DFT results

At the r²SCAN level, hexagonal Hf4ZnPN2 in #187 shows a spectral reflectance R(λ) at 450 nm of 50 %, a spectral reflectance R(λ) at 550 nm of 53 %, a spectral reflectance R(λ) at 633 nm of 54 % and a spectral reflectance R(λ) at 650 nm of 54 %.

According to r²SCAN, KLi2Ga2Ge2 in R-3m has a spectral reflectance R(λ) at 450 nm of 44 %, a spectral reflectance R(λ) at 550 nm of 44 %, a spectral reflectance R(λ) at 633 nm of 44 % and a spectral reflectance R(λ) at 650 nm of 44 %.

At the r²SCAN level, hexagonal Sr2Mg17 in #194 shows a spectral reflectance R(λ) at 450 nm of 84 %, a spectral reflectance R(λ) at 550 nm of 82 %, a spectral reflectance R(λ) at 633 nm of 82 % and a spectral reflectance R(λ) at 650 nm of 82 %.

At the r²SCAN level, Mo5P4 in I4/m shows a spectral reflectance R(λ) at 450 nm of 48 %, a spectral reflectance R(λ) at 550 nm of 52 %, a spectral reflectance R(λ) at 633 nm of 52 % and a spectral reflectance R(λ) at 650 nm of 52 %.

According to r2SCAN+rVV10, monoclinic La4Y3S8 in #12 has a spectral reflectance R(λ) at 450 nm of 9 %, a spectral reflectance R(λ) at 550 nm of 9 %, a spectral reflectance R(λ) at 633 nm of 30 % and a spectral reflectance R(λ) at 650 nm of 39 %.

At the r²SCAN level, rhombohedral Sc8AsSe3S4 in #166 shows a spectral reflectance R(λ) at 450 nm of 18 %, a spectral reflectance R(λ) at 550 nm of 30 %, a spectral reflectance R(λ) at 633 nm of 51 % and a spectral reflectance R(λ) at 650 nm of 54 %.

According to r²SCAN, orthorhombic Mg8RhIn2 in #71 has a spectral reflectance R(λ) at 450 nm of 71 %, a spectral reflectance R(λ) at 550 nm of 69 %, a spectral reflectance R(λ) at 633 nm of 68 % and a spectral reflectance R(λ) at 650 nm of 67 %.

At the r²SCAN level, Y2RuZn6 in P-3m1 shows a spectral reflectance R(λ) at 450 nm of 60 %, a spectral reflectance R(λ) at 550 nm of 60 %, a spectral reflectance R(λ) at 633 nm of 59 % and a spectral reflectance R(λ) at 650 nm of 59 %.

According to r²SCAN, NiRhZnIn in F-43m has a spectral reflectance R(λ) at 450 nm of 48 %, a spectral reflectance R(λ) at 550 nm of 52 %, a spectral reflectance R(λ) at 633 nm of 55 % and a spectral reflectance R(λ) at 650 nm of 55 %.

At the r²SCAN level, HgNi2S3 in P-3m1 shows a spectral reflectance R(λ) at 450 nm of 53 %, a spectral reflectance R(λ) at 550 nm of 48 %, a spectral reflectance R(λ) at 633 nm of 48 % and a spectral reflectance R(λ) at 650 nm of 48 %.

At the r2SCAN+rVV10 level, orthorhombic Sr2PtAs3 in #69 shows a spectral reflectance R(λ) at 450 nm of 45 %, a spectral reflectance R(λ) at 550 nm of 42 %, a spectral reflectance R(λ) at 633 nm of 38 % and a spectral reflectance R(λ) at 650 nm of 37 %.

According to r2SCAN+rVV10, LaMnC in P4/nmm has a spectral reflectance R(λ) at 450 nm of 43 %, a spectral reflectance R(λ) at 550 nm of 47 %, a spectral reflectance R(λ) at 633 nm of 55 % and a spectral reflectance R(λ) at 650 nm of 56 %.

According to r²SCAN, Sc2Rh4Pt2B in I4/mmm has a spectral reflectance R(λ) at 450 nm of 60 %, a spectral reflectance R(λ) at 550 nm of 57 %, a spectral reflectance R(λ) at 633 nm of 54 % and a spectral reflectance R(λ) at 650 nm of 53 %.

At the r²SCAN level, Pt5Ge2 in C2/c shows a spectral reflectance R(λ) at 450 nm of 52 %, a spectral reflectance R(λ) at 550 nm of 57 %, a spectral reflectance R(λ) at 633 nm of 59 % and a spectral reflectance R(λ) at 650 nm of 59 %.

At the r²SCAN level, tetragonal BaIn2Al2 in #129 shows a spectral reflectance R(λ) at 450 nm of 65 %, a spectral reflectance R(λ) at 550 nm of 61 %, a spectral reflectance R(λ) at 633 nm of 59 % and a spectral reflectance R(λ) at 650 nm of 59 %.

At the r²SCAN level, tetragonal La2RuOsP2O2 in #115 shows a spectral reflectance R(λ) at 450 nm of 36 %, a spectral reflectance R(λ) at 550 nm of 39 %, a spectral reflectance R(λ) at 633 nm of 47 % and a spectral reflectance R(λ) at 650 nm of 46 %.